Simulation summary

bare ruthenium(0001), HfCl4 adsorbed on a full inhibitor layer of butanal (bound by butanal → C4H7O* + ½ H2; 3.8 per nm²), less one molecule per cell,, surface cell area 1.57 nm² / optB88-vdW//r2SCAN+rVV10 (remark: not checked against measurements; the inhibitors move aside, over an unknown barrier) / ΔE_ads for the molecularly adsorbed state (negative = stable) -2.09 eV